Computed values

BaSnO3 in its perovskite form, (001) layer biaxially strained by -1%, I4/mcm space group, pseudocubic a axis no longer than b
functional: DFT-PBEsol
remark: the same calculation in PBEsol on the r2SCAN+rVV10 structure missed its lab check; functionals give different space groups
optical permittivity along a: 4.91
optical permittivity along b: 4.91
optical permittivity along c: 4.95

an isolated pair of neutral He and Zr atoms, lowest electronic state found, spin-unrestricted
functional: scalar-relativistic ωB97M-V
remark: unlike r2SCAN's
net number of unpaired spins (2 Å apart): 2
net number of unpaired spins (2.2 Å apart): 2
net number of unpaired spins (2.4 Å apart): 2

V_O in a-In-Ga-Zn-O (In:Ga:Zn = 1:2:1), first shell of O site = 1 In + 1 Ga + 1 Zn, mean, n = 5 sites
functional: DFT-HSE06
remark: a learned potential made the glass; not checked against measurements; the RPA puts such levels lower in energy
transition level below conduction band (+2/0, after any downhill hop at each charge): 0.16 eV

Ag diffusion in fcc Au (bulk)
functional: RPBE
remark: the same calculation in r2SCAN missed its lab check
energy of the substitutional Ag above the most stable state of Ag there: 0.00 eV
energy of the pair of substitutional Ag and a vacancy on Au sites above the most stable state of Ag there: 0.29 eV

clean C54-TiSi2(001) slab, F atom (bonded to Mo, and to Si of the surface) of intact adsorbed MoF6, coverage 0.64 × 10¹⁴ cm⁻²
functional: PBEsol ΔSCF on r2SCAN+rVV10 geometries
remark: not checked against measurements; the thin slab distorts; the surface is metastable, as it has a lower form; partly dissociated, with a bond stretched by over 18%; at best metastable, as a reacted form is lower; a bond of the surface opens
core-level F 1s binding-energy shift (relative to F bonded to Mo in gaseous MoF6, after adding the adsorbate-free surface's work function): -4.09 eV

excess Li atom in non-crystalline Si3N4, charge state +1, averaged over the lowest-energy site in each cell
functional: DFT-r2SCAN
remark: a learned potential made the glass; the guest binds to a flaw of the glass in some cells
Bader charge of Li: 0.89 e
net spin moment: 0 μB

aqueous [Sn(C6H5O7)(H2O)]⁻, distorted seesaw, singlet, ligand bound by 1 alcohol O and 2 carboxyl O, protonated at carboxyl O; ligand, in any protonation state: citrate
functional: B3LYP-D4/C-PCM with no outer waters
bond length from Sn to the ligand's alcohol O: 2.130 Å
shortest bond length from Sn to the ligand's carboxyl O: 2.211 Å
longest bond length from Sn to the ligand's carboxyl O: 2.273 Å
bond length from Sn to water: 2.766 Å

clean Ru(0001), reaction Ru(tmm)(CO)3 → C7H5O3Ru* + H* (by C-H scission; Ru(tmm)(CO)3 = tricarbonyl(trimethylenemethane)ruthenium) at a full inhibitor layer of 3-hexyne (bound by hexyne → C6H9* + ½ H2; 3.2 per nm²), A = 1.57 nm² per cell
functional: r2SCAN+rVV10
remark: the inhibitors move aside, over an unknown barrier
reacting C-H distance at the transition state: 1.68 Å
reacting H-Ru distance at the transition state: 3.60 Å
reacting C-Ru distance at the transition state: 3.41 Å

Mo-substitutional Si in freestanding ML MoSi2N4
functional: DFT-HSE06
remark: such values missed their lab check
transition level above valence band (+1/0): 0.13 eV
transition level below conduction band (+1/0): 2.15 eV
transition level relative to the vacuum level (+1/0): -5.66 eV
transition level above valence band (0/-1): 1.02 eV
transition level below conduction band (0/-1): 1.26 eV
transition level relative to the vacuum level (0/-1): -4.77 eV

α-cristobalite SiO2(101) with 4.9 single silanols per nm², reaction O-Ru(C5H5)* + HCOOH → O-Ru(O2CH)* + CpH (co-reactant's ligand exchange; following O-H* + RuCp2 → O-Ru(C5H5)* + CpH; the grafted Ru is bonded to one O and one OH of the surface), 1.63 nm² cell
functional: r2SCAN+rVV10
remark: other bonds change too
zero-point correction to the reaction energy (from the separated reactants to the separated products): -0.04 eV

V_O near the a-SiO2/a-InGaZnO4 interface, 2.2 Å into the amorphous InGaZnO4 from interface 2, total charge +2, reaction: H in the O vacancy + H on a nearby anion → the vacancy + H2
functional: DFT-r2SCAN
remark: one path at one site in one model; the reactants have a lower arrangement; not checked against measurements
forward barrier: 1.11 eV
reaction energy (final less initial state): 1.02 eV

CuAu-I ordered InGaAs2 (P-4m2), Cu on Ga's site, an ordered alloy, in its lowest form at each charge
functional: DFT-HSE06
remark: not checked against measurements
lowest principal value of the elastic dipole (positive if it expands the crystal) (charge -2, Fermi level at the valence band top): -3.0 eV
middle principal value of the elastic dipole (positive if it expands the crystal) (charge -2, Fermi level at the valence band top): -3.0 eV
highest principal value of the elastic dipole (positive if it expands the crystal) (charge -2, Fermi level at the valence band top): 1.6 eV

H-covered Si(110), reaction Ge2H6(g) + H* → GeH3* + GeH4(g) (exchange with a surface group; the molecule's Ge atom gives one of its own H atoms to the leaving group, and takes the surface's) at a surface Si atom, 1.25 nm² cell
functional: RPBE//r2SCAN+rVV10
remark: not checked against measurements; a lower path may exist
activation barrier (from the adsorbed state): 1.40 eV
transition-state energy (relative to the separated reactants): 1.55 eV
reverse barrier (from the adsorbed products): 1.24 eV
overall barrier (largest rise from any state to a later one, desorption included): 1.71 eV

Zn(C2H5)(dmap) adsorbed on Cu(111), dmap: 1-dimethylamino-2-propoxide
functional: optB88-vdW//rev-vdW-DF2
remark: the same calculation in rev-vdW-DF2 missed its lab check
adsorption energy (negative if bound): -1.69 eV
formation energy (against Zn(s), CH4(g), H2O(g), NH3(g) and H2(g)): 4.59 eV

amorphous Si36N22C28H54 (SiCN:H, [H] = 39 at.%), reaction Si-H + H2 → Si-H + H2 of one molecule with one Si-H bond, bond with the minimum transition-state energy among those sampled
functional: r2SCAN+rVV10
remark: barely checked against measurements; the glass is a bond-switching model; probably about 0.2 eV too low, to judge by coupled cluster on molecules
activation barrier (from the molecule's lowest state beside the bond): 1.60 eV

amorphous HfO2 with 6.7 OH/nm² after adsorption of 5.0 HF/nm², removal of one surface atom as H2O(g), surface area of 1.20 nm² per cell
functional: RPBE//r2SCAN+rVV10
remark: not checked against measurements; a rebuilt layer, which a real surface needn't reach; an upper bound; one patch of a glass that a learned potential made
removal energy (at the easiest site found, with any ligands taken from the surface): 0.15 eV